{"compound": "bare Mo(110) versus amorphous SiO2 with 4.1 OH per nm²", "system": "initial uptake of MoCl5 after the inhibitor p-toluidine (100 Pa; a full layer wherever it stays), precursor at 10 Pa", "method": "transition-state theory on r²SCAN+rVV10 (no better than guessing on published processes)", "remark": "this method missed its lab check on sticking probabilities; first steps on ideal surfaces, not a film's selectivity; one patch of a glass that a learned potential made; the slab has a lower form; this approach missed its lab check on selectivity; uptake on Mo(110) may be too high; uptake on SiO2 may be too low", "log10 of the uptake rate ratio of Mo(110) to SiO₂ at 250 °C": 1.0, "log10 of the uptake rate ratio of Mo(110) to SiO₂ at 400 °C": 1.8, "log10 of the uptake rate ratio of Mo(110) to SiO₂ at 550 °C": 2.2}